Computed values

- rhombohedral Ca4SnTe5 (0001) (space group R-3m): r2SCAN+rVV10 surface energy 0.42 J/m2
- orthorhombic NOF (111) (space group Pnma): r2SCAN+rVV10 surface energy 0.16 J/m2
- orthorhombic CoAs (001) (space group Pnma): r2SCAN surface energy 1.12 J/m2
- trigonal Ti3Fe4SiTe2 (0001) (space group P3m1), spin-paired calculation: r2SCAN+rVV10 (remark: may be polar) surface energy 1.75 J/m2